According to r2SCAN meta-GGA, CaY$_{4}$Se$_{5}$ (space group I4/m, #87) has a Re(ε) at 633 nm of -3.4 and an optical dielectric constant (imaginary part, 633 nm) of 1.7. At the r2SCAN meta-GGA level, MgNbB$_{4}$ (space group P6/mmm, #191) shows an average Bader volume per Mg atom of 5.0 Å³, an average Bader volume per Nb atom of 11.5 Å³ and an average Bader volume per B atom of 10.0 Å³. According to r2SCAN meta-GGA, Au$_{8}$Al (space group I4/mmm, #139) has a DOS at E$_{F}$ of 0.29 per eV per atom. At the r2SCAN meta-GGA level, MgNi$_{2}$Zn (space group Fm$\bar{3}$m, #225) shows a DOS at E$_{F}$ of 0.33 per eV per atom. According to r2SCAN meta-GGA, Nb$_{4}$GaSnC$_{2}$ (space group P$\bar{6}$m2, #187) has a total DOS at the Fermi energy calculated with SOC of 0.44 per eV per atom. According to r2SCAN meta-GGA, ZrVMo (space group Imma, #74) has a magnitude of the V quadrupole coupling constant of 1.85 MHz, a highest V NQR frequency of 0.397 MHz, an electric field gradient V$_{zz}$ at Mo of 5.83 ×10²¹ V/m², an asymmetry parameter of the electric field gradient at Mo of 0.54, a magnitude of the Mo quadrupole coupling constant of 3.10 MHz and a highest Mo NQR frequency of 0.886 MHz. According to r2SCAN meta-GGA, Ti3MnFe4 (space group P4/mmm) has a DOS at E$_{F}$ of 0.62 per eV per atom. At the r²SCAN+rVV10 shifted to the HSE06 gap level, Tl$_{3}$CeBr$_{2}$Cl$_{6}$ (space group P2/m, #10) shows a static refractive index n(0) of 2.17, a high-frequency dielectric constant ε$_{∞}$ of 4.69, a refractive index n (λ = 589 nm) of 2.27, a long-wavelength birefringence of 0.370, a 589 nm birefringence of 0.440 and a photon energy hν at the 1 per micron onset of direct absorption of 1.21 eV. At the r2SCAN meta-GGA level, La2PdSn3 (space group Pmm2) shows an interband imaginary permittivity ε″ at 3 eV of 12 and an interband imaginary permittivity ε″ at 5 eV of 8.2. At the r2SCAN meta-GGA level, AgO (space group I41/a) shows a pressure derivative of the band gap of -28.3 meV/GPa, a calculated dE_g/d ln V of 2.32 eV, a calculated slope of the minimum direct gap vs. ln(V/V$_{0}$) of 0.21 eV and a hydrostatic bulk modulus of 81.8 GPa. At the r2SCAN meta-GGA level, TiAgIn$_{2}$ (space group P4/mmm, #123) shows a fractional change in magnetic moment per fractional change in volume of 12.1 and a hydrostatic bulk modulus of 90.3 GPa. At the HSE06 hybrid DFT level, C6H8Cl2N4O8 (space group P21/c) shows a calculated direct gap E$_{g}$^dir of 5.22 eV and a calculated band gap in the presence of spin-orbit coupling of 5.08 eV. At the r²SCAN+rVV10 level, Sr$_{4}$PtAsO (space group I4mm, #107) shows a DOS at E$_{F}$ of 0.34 per eV per atom. At the r2SCAN meta-GGA level, La2CoSi3 (space group P6/mmm) shows an electric field gradient V$_{zz}$ at Co of 7.02 ×10²¹ V/m², an asymmetry parameter of the electric field gradient at Co of 0.56, a magnitude of the Co quadrupole coupling constant of 71.3 MHz, a highest Co NQR frequency of 14.8 MHz, an electric field gradient V$_{zz}$ at Si of 2.35 ×10²¹ V/m² and an asymmetry parameter of the electric field gradient at Si of 0.47. According to r2SCAN meta-GGA, Hf$_{2}$Mo$_{3}$Si$_{4}$ (space group P2$_{1}$/c, #14) has a bare conduction-electron plasma energy E$_{p}$ of 2.81 eV, an unscreened plasma energy (minimum over polarisation directions) of 2.56 eV, a lowest volume plasmon energy E$_{p}$ of 20.62 eV, a solar absorptance of an opaque sample of 44 %, a daylight transmittance of a 10 nm film of 25 % and a width of the energy range where the principal components of Re ε differ in sign of 0.00 eV. At the HSE06 hybrid DFT level, C$_{6}$H$_{6}$FN (space group Pca2$_{1}$, #29) shows a calculated band gap of 3.63 eV. According to r²SCAN shifted to the HSE06 gap, double perovskite Ca$_{2}$LuTaO$_{6}$ has an index of refraction at 589 nm for light polarized 50° from the c-axis of 1.99, a b-axis refractive index at 589 nm of 2.01 and a n(589 nm) at 15° from the a axis of 2.01. According to r²SCAN+rVV10 shifted to the HSE06 gap, PbHfCl6 (space group P-31c) has a photon energy hν at the 1 per micron onset of direct absorption of 4.98 eV, a calculated absorption onset energy minus bandgap of 0.03 eV, a photon energy hν at the 10 per micron onset of direct absorption of 4.99 eV, a 589 nm absorption coefficient due to k-conserving transitions of 0.00 per μm and an ideal solar conversion efficiency of a 0.5 micron thick PV cell without phonon-assisted absorption of 0.0 %. According to r²SCAN+rVV10 shifted to the HSE06 gap, C$_{10}$H$_{16}$ClNO (space group P2$_{1}$, #4) has a static refractive index n(0) of 1.67, a high-frequency dielectric constant ε$_{∞}$ of 2.79, a refractive index n (λ = 589 nm) of 1.70, a long-wavelength birefringence of 0.145, a 589 nm birefringence of 0.163 and an Abbe number (ν$_{d}$) of 33. According to r²SCAN+rVV10, Hg2TeO3 (space group Pma2) has a 5d orbital population per Hg atom (occupied states) of 9.9, an occupied Hg 5d band centre relative to the VBM of -5.56 eV, a 5s orbital population per Te atom (occupied states) of 1.3, an occupied Te 5s band centre relative to the VBM of -8.42 eV, a 5p orbital population per Te atom (occupied states) of 1.9 and an occupied Te 5p band centre relative to the VBM of -4.28 eV. At the r2SCAN meta-GGA level, Ti2MnNiPt2Al2 (space group P-4m2) shows a 400–700 nm absorption cross section per volume of a sphere in water in the small-particle limit of 8.3 μm²/μm³ and a 700–1350 nm absorption cross section per volume of a sphere in water in the small-particle limit of 4.0 μm²/μm³. At the r2SCAN meta-GGA level, Cu$_{2}$BrCl (space group I$\bar{4}$2d, #122) shows an E above hull of 53 meV per atom, an E$_{coh}$ of 3.04 eV per atom and a density ρ of 4.83 g/cc. According to r²SCAN+rVV10, LiTlI$_{4}$ (space group I$\bar{4}$, #82) has an electric field gradient V$_{zz}$ at Li of 0.00 ×10²¹ V/m², an electric field gradient V$_{zz}$ at Tl of 0.55 ×10²¹ V/m², an asymmetry parameter of the electric field gradient at Tl of 0.00, an electric field gradient V$_{zz}$ at I of 63.7 ×10²¹ V/m², an asymmetry parameter of the electric field gradient at I of 0.23 and a magnitude of the I quadrupole coupling constant of 1060 MHz. At the r²SCAN+rVV10 level, Cs2YbBrCl3 (space group I4mm) shows an electron effective mass for density of states calculations of 0.40 m_0, a N$_{C}$ (300 K) of 6.3e+18 cm^-3, an energy offset of the second conduction band from the first of 0.34 eV, a hole DOS effective mass of 42 m_0, a 300 K effective density of valence-band states N$_{V}$ of 6.9e+21 cm^-3 and a valence-band separation E$_{v1}$ − E$_{v2}$ of 0.00 eV.